First-principles data

- α-cristobalite SiO2(101) surface with 4.9 single silanol groups per nm², band of the Si-O stretch of OH bonded to Hf and Si (one mode per cell) at the reacting site after the step Hf-O-H* + SiCl4 → Hf-O-SiCl3* + HCl (earlier: HfCl4 binds at O-H and loses Cl as HCl, then H2O replaces the grafted group's Cl with OH, releasing HCl (three times)), 1.6 nm² supercell: r2SCAN+rVV10 (remark: not checked against measurements; the product may have lower forms) surface-normal component of the infrared intensity per cell 52 km/mol